DFT results

[r²SCAN+rVV10//rev-vdW-DF2] the reaction NH3* → NH2* + H* on Ru(0001) precovered with 0.6 cymene per nm², 1.59 nm² cell, cymene: p-cymene (remark: the same calculation in rev-vdW-DF2 missed its lab check on clean surfaces' barriers): reaction barrier measured from the adsorbed reactant = 1.35 eV, reverse reaction barrier with respect to separately adsorbed products = 1.61 eV
[RPBE//rev-vdW-DF2] dissociation of adsorbed MoO2Cl2 into adsorbed MoOCl2 and O on O-precovered Mo(321) (10.8 O atoms per nm²), in-plane cell area 1.11 nm² (remark: the layer rearranges into a higher form than its reference, and a lower one may exist; an adsorbed state may be short-lived; the barrier may be far too high, as the path may not begin at the reactant's lowest pose; the saddle has no imaginary mode on a rigid slab; an earlier saddle may be higher): reaction barrier measured from the adsorbed reactant = 0.47 eV